* Si-terminated IrSi(011) with subsurface interstitial H, axes b < a < c, the most weakly bound atom of an adsorbed layer of 10.2 H atoms/nm² (8 per cell), with the others left on the surface, most stable site 2.15 to 4.3 Å deep: rev-vdW-DF2 (remark: a whole plane shifted sideways, so it may depend on the slab's size) H local vibrational mode (LVM) frequency, lowest of three, host frozen 461 1/cm, middle of three vibrational eigenfrequencies with only the H atom free to move 649 1/cm, highest of the three vibrational frequencies of H (host atoms fixed) 941 1/cm
* atomic H on the stepped Mo(321) surface, 1.8 H atoms/nm², most stable site: rev-vdW-DF2 H local vibrational mode (LVM) frequency, lowest of three, host frozen 358 1/cm, middle of three vibrational eigenfrequencies with only the H atom free to move 1166 1/cm, highest of the three vibrational frequencies of H (host atoms fixed) 1256 1/cm
* subsurface interstitial H under the Si-terminated NiSi2(111) surface, 2.0 H atoms/nm², most stable site 2.58 to 5.16 Å deep: rev-vdW-DF2 H local vibrational mode (LVM) frequency, lowest of three, host frozen 856 1/cm, middle of three vibrational eigenfrequencies with only the H atom free to move 859 1/cm, highest of the three vibrational frequencies of H (host atoms fixed) 925 1/cm
* Al/Ni-terminated NiAl(110) with H in a subsurface interstitial position, the most weakly bound atom of an adsorbed layer of 10.0 H atoms/nm² (7 per cell), with the others left on the surface, most stable site 2.15 to 4.3 Å deep: rev-vdW-DF2 H local vibrational mode (LVM) frequency, lowest of three, host frozen 643 1/cm, middle of three vibrational eigenfrequencies with only the H atom free to move 650 1/cm, highest of the three vibrational frequencies of H (host atoms fixed) 1587 1/cm